Calculated properties

| formula | space group | case | theory | remark | result |
|---|---|---|---|---|---|
| zinc blende Si$_{0.5}$Ge$_{0.5}$ | - | P on the Ge site adjacent to a Si vacancy defect, ordered compound, not a random alloy, M$_{tot}$(q = +1) = 0 μB, M$_{tot}$(q = 0) = 1 μB | DD-r²SCAN | the carrier changes its orbital on the way; from an extrapolated curve; such barriers missed their lab check, and real ones can be far lower | E$_b$,n (classical, CC diagram, q = +1 before capture) 2.47 eV |
| O at an interstitial site in amorphous In-Ga-Zn oxide (In:Ga:Zn = 5:1:3 at. ratio) | - | site hosting a peroxide anion at net defect charge 0, cation–O distances 2.03 Å (Zn), 2.18 and 2.65 Å (both In) for one atom, 2.10 and 2.16 Å (both In) for the other | HISS | a learned potential made the glass; not checked against measurements, and a related check on crystals missed; a single hole may be bound too weakly; one site in one model | (0/-) charge transition level below the CBM 0.96 eV |
| zinc oxide | - | As on the Zn site, N↑ − N↓ equivalent to 1 μB at q = +2 and 0 μB at q = +1 | HISS | one charge is never the lowest (negative U); one vibration describes it poorly; from an extrapolated curve; such barriers missed their lab check, and real ones can be far lower | height of the crossing point above the initial-state minimum in the configuration coordinate diagram, hole capture at q = +1 0.00 eV |
| β-silicon nitride | - | Ir on the Si site, charge 0, spin 1/2, about Cs symmetry, nucleus: N with 2 Si at 1.71 Å and 1 Ir at 1.86 Å, 1.86 Å from the atom with the most spin | DFT-HSE06 | - | smallest-magnitude principal value of the ¹⁴N hyperfine tensor 5.71 MHz; nitrogen-14 hyperfine interaction tensor eigenvalue with the middle absolute value 8.75 MHz; A(¹⁴N) principal value (largest in magnitude) 22.8 MHz; core-polarization correction to the ¹⁴N Fermi-contact hyperfine coupling -3.01 MHz |
| gallium arsenide | - | C on the As site adjacent to an As vacancy defect, charge -1, spin 1/2, about C1 symmetry, nucleus: Ga with 4 As at 2.45 to 2.46 Å, 4.14 Å from the atom with the most spin | DFT-HSE06 | this charge is never the stable one; the isotropic part lacks core polarization | principal value of A(⁶⁹Ga) closest to zero 140 MHz; middle principal value of A(⁶⁹Ga) by magnitude 143 MHz; largest-magnitude principal value of the ⁶⁹Ga hyperfine tensor 160 MHz |
| the reaction Al(CH3)3F* → Al(CH3)2F* + CH3* on Mo(321) | - | - | harmonic transition-state theory on RPBE//rev-vdW-DF2 | a bond is so stretched that an adsorbate may be little more than its pieces | log10 of the rate constant of the forward reaction in s⁻¹ at 200 °C 12.8; log10 of the rate constant of the forward reaction in s⁻¹ at 300 °C 12.8; log10 of the rate constant of the forward reaction in s⁻¹ at 400 °C 12.8 |
| amorphous In-Ga-Zn oxide (In:Ga:Zn = 2:1:3) | - | Zn atom (bonded to 4 O; 2.87 Å from the defect) at an O vacancy holding two H (charge +2; as one H on metal and a hydroxyl; the missing O was bonded to 4 In; nearest metals In at 2.2 Å, In at 2.2 Å, In at 2.5 Å, Zn at 3.0 Å and In at 3.1 Å) | DFT-r2SCAN | not checked against measurements; a learned potential made the glass; includes a lasting rearrangement of the glass; without the cell's charged background, about 0.2 eV higher per unit of positive charge; with the core hole its sign may differ | Zn 1s binding energy shift in the initial-state approximation, relative to the Zn mean in the pristine film 0.06 eV; Zn 1s binding energy shift in the initial-state approximation, relative to the same atom without the defect 0.05 eV |
| reaction Rh(CH2CHCHCH2)(Cp)* → Rh(Cp)* + CH2CHCHCH2* on Rh(111) precovered with 10.2 O per nm² | - | A = 1.57 nm² | harmonic transition-state theory on optB88-vdW//rev-vdW-DF2 | the same calculation in rev-vdW-DF2 missed its lab check on clean surfaces' barriers; any barrier to entering the layer is left out; DFT didn't follow the whole path; may be too fast, as any rise to the separated fragments isn't counted | common logarithm of the reaction probability per surface collision from the gas phase at 300 °C, layer blocking not included 0.0 |
| Zn_2 cluster on the clean ZrN(100) surface | - | without surface reaction | RPBE | the same calculation in r2SCAN+rVV10 missed its lab check; the program warned about an electronic state; the heaped form may be barely stable, or a saddle | heaped or upright minus flat-lying energy difference 0.28 eV |
| InGaZnO$_4$ (amorphous, low density, 5.53 g/cm³) | - | O atom (of a hydroxyl; neighbours In at 2.06 Å (which has 5 O), In at 2.10 Å (6 O); H at 0.988 Å; 0.99 Å from the defect) at interstitial H (charge +1; as a hydroxyl; nearest metals In at 2.6 Å, In at 2.6 Å, Ga at 2.8 Å, Zn at 3.1 Å and In at 3.1 Å) | LAK with a full core hole on r²SCAN geometries | such values missed their lab check; a learned potential made the glass; includes a lasting rearrangement of the glass | chemical shift of the O K absorption edge onset vs. the same atom with the defect absent 1.38 eV; O K-edge absorption centroid shift relative to the same atom without the defect 1.13 eV |
| excess Pt atom in non-crystalline Cu$_{50}$Zr$_{50}$ | - | relaxed from the largest voids, site-averaged | PBEsol on r²SCAN geometries | the same calculation in r2SCAN missed its lab check; a learned potential made the glass; other atoms move most in some hops; single hops understate the barrier to diffusion | lowest single-hop migration barrier 0.90 eV |
| indium phosphide | - | N on the P site adjacent to a P vacancy defect, charge +1, C1 symmetry, local vibrational mode: the 3rd highest of 3 | HSE06 at r²SCAN's lattice | the structure may be metastable in r2SCAN | harmonic vibrational frequency (64-site supercell, single k-point) 396 1/cm |
| CH$_3$I adsorbed on the ZrAl$_3$(110) surface, D0₂₃ structure, Al-terminated | - | - | optB88-vdW//rev-vdW-DF2 | the same calculation in rev-vdW-DF2 missed its lab check on binding energies | Gibbs adsorption energy within the harmonic approximation at 200 °C and 10 Pa 0.55 eV; Gibbs adsorption energy within the harmonic approximation at 300 °C and 10 Pa 0.76 eV; Gibbs adsorption energy within the harmonic approximation at 400 °C and 10 Pa 0.97 eV |
| H loss from SiH$_3$N(CH$_3$)$_2$* to give SiH$_2$N(CH$_3$)$_2$* and H* on the Si-terminated (112) facet of tetragonal-phase MoSi$_2$ already carrying 8.1 Cl adatoms per nm² | - | A = 1.24 nm² | r²SCAN+rVV10//rev-vdW-DF2 | the same calculation in rev-vdW-DF2 missed its lab check on clean surfaces' barriers; the layer has a lower arrangement that the search missed; the saddle has no imaginary mode on a rigid slab; the surface itself rearranges; may include a further rebuilding of the surface | energy of the activated complex relative to the reactant in the gas phase 1.12 eV |
| Se-doped Cu(111)/bcc Ta(110) coincidence interface | - | 0.78 nm² of interface per solute atom, supercell with 14:10 surface cells, rotation angle 10.2°, in-plane strains in Ta of 3.1% and -2.7% | RPBE | the same calculation in r2SCAN missed its lab check; an idealized interface, with no sites tried inside the Ta; the conductor would break within itself first | Rice-Wang embrittlement energy per solute atom, signed negative for embrittlers and positive for cohesion enhancers, solute ending up on the Ta fracture surface -3.09 eV |
| gallium nitride | - | Li on the Ga site adjacent to S on the N site, charge +1, spin 1, about Cs symmetry, nucleus: Li with 3 N at 1.88 to 2.13 Å, 1 S at 2.29 Å and 1 Ga at 2.69 Å, part of the defect, 2.12 Å from the atom with the most spin | r²SCAN on HSE06 geometries | - | ⁷Li quadrupole coupling constant (QCC) 0.28 MHz; N↑ − N↓ in the atom's Voronoi cell 0.053 electrons |
| one helium atom introduced into the amorphous Ti$_{42}$Si$_8$N$_{50}$ structure | - | in one cell, at the highest saddle of the easiest endless path, with nearby atoms Ti 1.80, N 1.97, Ti 2.07, Ti 2.11 Å away, without zero-point energy | RPBE on rescaled r²SCAN geometries | not checked against measurements; a cell of the glass isn't fully settled; the settled glass's own saddles weren't calculated, which makes the barrier unsure; for H in metallic glasses such barriers are mostly above the measured ones; a learned potential made the glass | activation energy for permeation per atom, referenced to gaseous He 3.04 eV; diffusion activation energy 2.41 eV |
| bare Cu(100) surface | - | ordered monolayer of the alcohol C4H10O (R-OH → RO* + ½ H2, R = butyl), coverage 3.94 molecules nm⁻², 1 per surface cell | optB88-vdW on rev-vdW-DF2 geometries | not checked against measurements; noisy by about 0.05 eV | surface work function prior to functionalisation 4.82 eV |
| titanium disilicide | Fddd | Os at an interstitial site | DFT-r2SCAN | not checked against measurements | Os defect formation energy (reference: elemental bulk Os) 2.71 eV |
| ruthenium diffusion along the CSL heterointerface of Cu(111) and β-phase Si$_3$N$_4$(0001) | - | coincidence-site match of 9:1 surface cells, θ = 0°, Si$_3$N$_4$ strain -0.3%, -0.3% | RPBE | the same calculation in r2SCAN missed its lab check; an idealized interface; may depend on the cell's width | diffusion barrier of the Ru interstitial or interstitialcy along [-101] 1.93 eV; diffusion barrier of the Ru interstitial or interstitialcy along [1-21] 1.93 eV |
| monoclinic hafnium oxide | P2$_1$/c | Sn on the Hf site adjacent to Ta on the Hf site, charge -1, atom: Ta with 7 O at 1.90 to 2.19 Å, part of the defect | DFT-r2SCAN | - | ground-state Bader charge of Ta 2.87 e |
| bare θ-TaN(0001), ending in Ta | - | C atom (in C2H6Si; bonded to 3 H and Si) of reacted SiMe3Cl (split into C2H6Si (on Ta), CH3 (on Ta) and Cl (on Ta)), surface concentration Γ = 1.12 nm⁻² | r²SCAN+rVV10 | the surface is metastable, as it has a lower form; other products may be lower | C–H bond length 1.09 Å; C–Si bond length 1.88 Å; vertical distance above the highest heavy atom of the adsorbate-free surface 3.7 Å |
| amorphous indium gallium zinc oxide with an atomic ratio of In:Ga:Zn = 3:1:1 | - | In atom (neighbours O at 2.05, 2.12, 2.14, 2.17, 2.23 and 2.63 Å; nearest metal In at 3.13 Å; 2.89 Å from the defect) at interstitial H (charge +1; as a hydroxyl; nearest metals In at 2.3 Å, In at 2.6 Å, In at 2.7 Å, In at 2.9 Å and In at 3.3 Å) | LAK on r²SCAN geometries | such values missed their lab check, which had only other elements; a learned potential made the glass; includes a lasting rearrangement of the glass | nuclear quadrupole interaction constant C_Q(¹¹⁵In) 208 MHz; EFG asymmetry parameter η 0.69 |
| gas-phase proton-transfer reaction PtH(CH$_3$)(CO)$_2$ + H$_2$ → PtH$_2$(CO)$_2$ + CH$_4$ | - | - | PBE0-D3(BJ)//ωB97X-D3(BJ) | the same calculation in ωB97M-V missed its lab check on transition metals' reaction enthalpies | H(products) − H(reactants) at 298 K -66.4 kJ mol⁻¹ |